DFT results

Ta₃SiGe₄ (P4̄3m); vdW-DF (remark: doubtful: the cell and its end members may not have kept one structure); formation energy referenced to the F4̄3m phases of SiGe and TaGe: 88.39 meV atom⁻¹